Calculated properties

According to GFN1-xTB (tight binding), GeSi2N4 in P21/m, #11 (+1% axial strain in the [010] direction) has a hole conductivity effective mass (directional harmonic mean) of 2.089 mₑ, a total energy per atom referenced to zero strain of 1.072 meV atom⁻¹ and a stress along the uniaxial loading direction (positive for tension) of 2.972 GPa.
At the r²SCAN level, Cs6VSiF14 in Cmmm, #65 shows a calculated E_g sampled on the k-grid (possibly larger than the full-zone gap, set to 0 when less than 0.1 eV) of 0.82 eV.
According to HSE06@PBE, Al3InAs4 in P-43m, #215 has a calculated minimum direct band gap of 1.885 eV.
At the PBEsol level, CrMoB8 in C2/m, #12 (same cell size and shape as CrMnB8) shows a ⟨d_NN⟩ of 1.758 Å and an average distance from the Mo site to its 12 nearest neighbors of 2.186 Å.
According to PBEsol, NiSbTe4 in P2/m, #10 (+1.6% biaxial strain in (010), no Poisson relaxation) has a calculated energy band gap of 0.0 eV.
According to BLYP, ZnCdIn4O8 in F-43m, #216 has a ΔE_f of -1.5 eV/atom.
At the r²SCAN level, Hf2NbO6 in P-3m1 (+1.5% biaxial strain in the (0001) plane) shows a lattice parameter a of 3.590 Å, a lattice parameter c of 8.573 Å, a ρ of 9.475 g/cc, a ⟨d_NN⟩ of 2.159 Å, a shortest O–neighbor distance in the first coordination shell of 2.147 Å and a d_max from O to its first coordination shell of 2.542 Å.
According to LDA, H2CoO2 in P-3m1 (remark: doubtful: the average over energy may be far from the value at the Fermi level itself, and can even change the other way) has a mean density of states in a window of roughly ±0.2 eV centred on E_F of 0.897 states/eV per atom.
According to RPBE, Y2MnIrPb2 in P-4m2 has a net magnetization of 0.7 Bohr magnetons per atom.
At the MACE-MPA-0 (machine-learned potential) level, In4Ga3AlN8 in P-4, #81 shows a mean atomic volume of 14 Å³/atom.
At the PBEsol level, Hf2Si2SO7 in Cm (remark: doubtful: it includes the strain energy of another functional's geometry) shows a ΔE_f of -2.9 eV/atom.
At the SevenNet-l3i5 (machine-learned potential) level, TiVMn2B2 in Fmm2, #42 shows a minimum optical phonon frequency ω_min at the Γ point (imaginary modes negative) of -150.3 cm^-1.